Calculated properties

HSE06-D3//r2SCAN+rVV10 predicts that ReF6 on α-cristobalite SiO2(101) with 4.9 single silanols per nm² (molecularly adsorbed at 0.61 per nm²) (remark: the same calculation in r2SCAN+rVV10 missed its lab check) has a binding energy to the surface (negative if bound) of -0.36 eV.
ωB97M-V//r2SCAN+rVV10 predicts that CH2F2 adsorbed on bare Si(100), with buckled dimers (p(2×2)) (coverage 0.85 per nm², intact) (remark: the same calculation in r2SCAN+rVV10 missed its lab check) has a binding energy to the surface (negative if bound) of -0.40 eV.
ωB97M-V//r2SCAN+rVV10 predicts that bis(N,N'-diisopropylacetamidinato)manganese adsorbed on hydroxylated α-Al2O3(0001), with 15.3 bridging OH per nm² (molecularly adsorbed at 0.73 per nm²) (remark: not checked against measurements) has a binding energy to the surface (negative if bound) of -1.39 eV.
RPBE-D3//r2SCAN+rVV10 predicts that MoO2Cl2 on an aminated monoclinic HfO2(001) slab with 3.8 bridging NH2 and 3.8 bridging OH per nm² (molecularly adsorbed at 0.95 per nm²) (remark: not checked against measurements; the surface is metastable, as it has a lower form) has a binding energy to the surface (negative if bound) of -1.47 eV.
RPBE//rev-vdW-DF2 gives Rh(111) with adsorbed CH3CH2CH2CH3 (remark: the same calculation in rev-vdW-DF2 missed its lab check) a ΔE_ads (negative for stable adsorption) of 0.38 eV and a ΔE_form (ref. CH4(g) and H2(g)) of 2.77 eV.
rev-vdW-DF2 predicts that the TiBr4 adsorption complex on clean Cu(111) (molecularly adsorbed at 1.14 per nm²) (remark: the same calculation in r2SCAN+rVV10 missed its lab check) has a binding energy to the surface (negative if bound) of -1.40 eV.
vdW-DF2 gives butanal adsorbed on TiN(111), with a full layer of O in the places of the next N (molecularly adsorbed at 1.08 per nm²) (remark: not checked against measurements; an idealized termination; a bond of the surface opens) a binding energy to the surface (negative if bound) of -1.39 eV.
RPBE//rev-vdW-DF2 predicts that AlBr2I adsorbed on Al/Sc-terminated Al3Sc(111) (remark: the same calculation in rev-vdW-DF2 missed its lab check; some starts fell apart, so it may be short-lived) has a ΔE_ads (negative for stable adsorption) of -1.22 eV and a ΔE_form (ref. Al(s), HBr(g), HI(g), H2(g)) of -4.05 eV.
RPBE-D3//r2SCAN+rVV10 gives Cl2 adsorbed on hydroxylated anatase TiO2(001), with 4.7 terminal OH per nm² (coverage 0.78 per nm², intact) (remark: not checked against measurements; the real surface's reconstruction is left out) a binding energy to the surface (negative if bound) of -0.27 eV.
rev-vdW-DF2 predicts that HCN adsorbed on Sc/Si-terminated ScSi(010) (axes c < a < b) (remark: this method missed its lab check) has a ΔE_ads (negative for stable adsorption) of -1.78 eV and a formation energy taking CH4(g), NH3(g) and H2(g) as reference states of 1.43 eV.
rev-vdW-DF2 gives SiMe3(NMe2) adsorbed on Ru(0001), with a full layer of H in fcc hollows (molecularly adsorbed at 0.99 per nm²) (remark: not checked against measurements) a binding energy to the surface (negative if bound) of -0.62 eV.
r2SCAN+rVV10 predicts that Zr(NMe2)4 adsorbed on β-Si3N4(0001) with 6.0 NH2 and 6.0 NH per nm² (molecularly adsorbed at 0.67 per nm²) (remark: not checked against measurements) has a binding energy to the surface (negative if bound) of -0.94 eV.
rev-vdW-DF2//r2SCAN+rVV10 predicts that Si2H6 adsorbed on bare rutile-phase SnO2(110) (molecularly adsorbed at 0.78 per nm²) (remark: not checked against measurements; depends on the slab's thickness; at best metastable, as a reacted form is lower in r2SCAN+rVV10) has a binding energy to the surface (negative if bound) of -0.80 eV.
r2SCAN+rVV10//rev-vdW-DF2 predicts that Al(CH3)3 adsorbed on the Al/Ni-terminated (110) surface of NiAl at an acetylacetonate precoverage of 1.2 nm⁻² (1.64 nm² cell, acac: acetylacetonate) (remark: the same calculation in rev-vdW-DF2 missed its lab check on clean surfaces) has a ΔE_ads (negative for stable adsorption) of -1.17 eV.
optB88-vdW//rev-vdW-DF2 gives BH2OC(CH3)(CHC(CH3)(O)) on Ni(111) (remark: the same calculation in rev-vdW-DF2 missed its lab check) a ΔE_ads (negative for stable adsorption) of -1.31 eV and a reaction energy of formation from gaseous BH3, H2O, CH4 and H2 of 2.17 eV.
RPBE//rev-vdW-DF2 predicts that iPr-dad adsorbed on Co/Si-terminated CoSi2(110) (iPr-dad: 1,4-diisopropyl-1,4-diazabutadiene) (remark: the same calculation in rev-vdW-DF2 missed its lab check) has a ΔE_ads (negative for stable adsorption) of -0.35 eV and a formation energy taking CH4(g), NH3(g) and H2(g) as reference states of 9.25 eV.
rev-vdW-DF2//r2SCAN+rVV10 gives atomic hydrogen on the bare NiO(100) surface (coverage of 0.73 nm⁻²) (remark: not checked against measurements; no Hubbard U) a binding energy to the surface (negative if bound) of -2.02 eV and an adsorption energy relative to ½ H2 of 0.41 eV.
RPBE-D3//r2SCAN+rVV10 gives AlMe3 adsorbed on bare GaSb(110) (coverage 0.63 per nm², intact) (remark: the same calculation in r2SCAN+rVV10 missed its lab check; counts from the monomer, though the vapour can be largely dimers) a binding energy to the surface (negative if bound) of -0.74 eV.
RPBE//rev-vdW-DF2 gives Si-terminated NbSi2(10-12) with an adsorbed Cl atom (remark: the same calculation in rev-vdW-DF2 missed its lab check) a ΔE_ads (negative for stable adsorption) of -3.22 eV and a ΔE_form (ref. HCl(g) and H2(g)) of -1.02 eV.
rev-vdW-DF2//r2SCAN+rVV10 gives InCl3 on hydroxylated wurtzite ZnO (10-10) with 3.0 on-top OH, 3.0 bridging OH and 3.0 co-adsorbed H2O molecules per nm² (molecularly adsorbed at 0.75 per nm²) (remark: not checked against measurements; counts from the monomer, though the vapour can be largely dimers; a bond of the surface opens) a binding energy to the surface (negative if bound) of -1.76 eV.
r2SCAN+rVV10//rev-vdW-DF2 predicts that Ir(EtCp)(CO)2 adsorbed on Ir(111) (remark: the same calculation in rev-vdW-DF2 missed its lab check) has a ΔE_ads (negative for stable adsorption) of -4.21 eV and a ΔE_form (ref. Ir(s), CH4(g), H2O(g), H2(g)) of 8.65 eV.
r2SCAN+rVV10 predicts that GaMe3 adsorbed on bare bixbyite In2O3(111) (molecularly adsorbed at 0.56 per nm²) (remark: not checked against measurements; at best metastable, as a reacted form is lower in r2SCAN+rVV10) has a binding energy to the surface (negative if bound) of -1.63 eV.
RPBE-D3//r2SCAN+rVV10 predicts that H2O adsorbed on graphite(0001) (molecularly adsorbed at 0.77 per nm²) has a binding energy to the surface (negative if bound) of -0.13 eV.
ωB97M-V//r2SCAN+rVV10 gives SiH3(NMe2) adsorbed on bare hexagonal La2O3(0001) (molecularly adsorbed at 0.83 per nm²) (remark: not checked against measurements) a binding energy to the surface (negative if bound) of -1.26 eV.